r²SCAN run on InGaZnO4 in the amorphous phase, Zn atom (bonded to 4 O; 3.54 Å from the defect) at an O vacancy (charge +2; the missing O was bonded to 1 Ga and 3 Zn; nearest metals Zn at 2.1 Å, Zn at 2.1 Å, Ga at 2.1 Å, Zn at 2.3 Å and Ga at 3.1 Å) (remark: such values missed their lab check; a learned potential made the glass; the sign means little, as η is near 1) finished: quadrupole coupling C_Q of ⁶⁷Zn = 14.4 MHz, field-gradient asymmetry η = 0.96